{"compound": "Cl6 Mg2 Zn1", "space_group": "C2/m", "method": "LDA", "effective mass of electrons [m_0]": 1.08}
{"compound": "h-BN", "space_group": "P63/mmc", "method": "vdW-DF-cx", "effective mass of electrons [m_0]": 0.44}
{"compound": "ordered Sn0.75Si0.25O2", "space_group": "R-3", "method": "PBEsol", "effective mass of electrons [m_0]": 0.17}
{"compound": "Cd1 Pb1 S1 Se1", "space_group": "R3m", "method": "PBE", "effective mass of electrons [m_0]": 0.22}
{"compound": "ordered PbZr0.5Ti0.5O3", "space_group": "I4mm", "system": "+1.5% uniaxial deformation along [001]", "method": "PBE", "remark": "doubtful", "effective mass of electrons [m_0]": 0.95}
{"compound": "Al1 In1 N3 Sc1", "space_group": "Cm", "method": "SCAN", "effective mass of electrons [m_0]": 0.32}
{"compound": "B6 Ba2 Cd1 O12", "space_group": "R-3", "system": "sheared by +4.5% between the [1-100] and [0001] axes", "method": "PBE", "effective mass of electrons [m_0]": 0.59}
{"compound": "ordered Sn0.125Si0.875C", "space_group": "Cm", "system": "sheared by +3% between the [001] and [010] axes", "method": "r²SCAN", "effective mass of electrons [m_0]": 0.35}
{"compound": "ordered Ge0.5Si0.5O2", "space_group": "I41md", "system": "+0.75% uniaxial deformation along [001]", "method": "PBEsol", "effective mass of electrons [m_0]": 0.34}
{"compound": "Nb2 O10 P1 Sb1", "space_group": "Pm", "method": "PBEsol", "effective mass of electrons [m_0]": 0.75}
{"compound": "SiO2", "space_group": "P6222", "experiment": "SiO2 (amorphous): electron mass = 0.5 m_e (film, tunnelling effective mass, thermally grown thin oxide, Fowler-Nordheim tunnelling)", "method": "PBE+D3", "effective mass of electrons [m_0]": 0.52}
{"compound": "antifluorite disodium telluride", "method": "PBEsol", "effective mass of electrons [m_0]": 0.21}
{"compound": "defect chalcopyrite cadmium gallium telluride", "method": "PBE+D3(BJ)", "remark": "doubtful", "effective mass of electrons [m_0]": 0.31}
{"compound": "ordered Cd0.5Zn0.5I2", "system": "2D form", "method": "PBE", "remark": "doubtful", "effective mass of electrons [m_0]": 0.54}
{"compound": "Cd5Mg5S2Se8", "space_group": "Cm", "method": "PBE", "effective mass of electrons [m_0]": 0.14}
{"compound": "ordered GaP0.5As0.5", "space_group": "Pm", "system": "biaxial ε∥ = +2.4%, (010) plane", "method": "LDA", "effective mass of electrons [m_0]": 0.05}
{"compound": "dicesium sodium yttrium hexachloride (Cs2NaYCl6)", "space_group": "Fm-3m", "system": "under 0.5 GPa", "method": "revPBE", "effective mass of electrons [m_0]": 1.49}
{"compound": "BaSrTi2O6", "space_group": "P4/mmm", "system": "-2.4% uniaxial strain along [100]", "method": "r²SCAN", "effective mass of electrons [m_0]": 0.61}
{"compound": "Ge1 Pt1 Zr1", "space_group": "F-43m", "method": "GLLB-SC", "effective mass of electrons [m_0]": 0.91}
{"compound": "ordered Sc0.25Ga0.25Al0.5N", "space_group": "Pm", "system": "biaxial ε∥ = +4.5%, (010) plane", "method": "r²SCAN", "effective mass of electrons [m_0]": 0.31}
{"compound": "ordered Hf0.5Ti0.5O2", "space_group": "C2/m", "method": "PBEsol", "effective mass of electrons [m_0]": 2.10}
{"compound": "Li2H2SbCl", "space_group": "Pm", "method": "PBE", "effective mass of electrons [m_0]": 0.09}
{"compound": "Ag1 O1 Rb1", "space_group": "P4/nmm", "method": "revPBE+D3(BJ)", "effective mass of electrons [m_0]": 0.52}
{"compound": "BaPbSn2O6", "space_group": "Amm2", "system": "-0.5% biaxial strain in the (001) plane", "method": "PBEsol", "effective mass of electrons [m_0]": 0.24}
{"compound": "Ge3 N2 P2", "space_group": "P21/m", "method": "LDA", "effective mass of electrons [m_0]": 0.29}
{"compound": "YF3", "space_group": "Pm-3m", "method": "LDA", "effective mass of electrons [m_0]": 0.65}
{"compound": "Hf2 O8 Si1 Ti1", "space_group": "Pm", "method": "r²SCAN", "remark": "doubtful", "effective mass of electrons [m_0]": 1.72}
{"compound": "Al2 Ba1 O6 Sn1", "space_group": "R32", "method": "r²SCAN", "effective mass of electrons [m_0]": 0.28}
{"compound": "Zn3S2Se", "space_group": "I-4m2", "system": "-1.5% biaxial strain in the (001) plane", "method": "r²SCAN", "effective mass of electrons [m_0]": 0.17}
{"compound": "ordered WSe1.75S0.25", "space_group": "Cm", "method": "GFN1-xTB (tight binding)", "remark": "doubtful", "effective mass of electrons [m_0]": 0.57}
{"compound": "beta-trisilicon tetranitride", "space_group": "P63/m", "system": "biaxial ε∥ = +0.5%, (10-10) plane", "experiment": "Si3N4 (amorphous): electron mass = 0.5 m_e (film, approximate value)", "method": "PBEsol", "effective mass of electrons [m_0]": 0.50}
{"compound": "ordered Ge1.5Si1.5N4", "space_group": "Pm", "system": "biaxial ε∥ = -2%, (001) plane", "method": "PBE+D3(BJ)", "effective mass of electrons [m_0]": 0.38}